First-principles data

Ba1 Ca2 La1 Ni1 (P4/mmm, #123) was studied in optB88-vdW, where its volume equals 35.2 Å³/atom.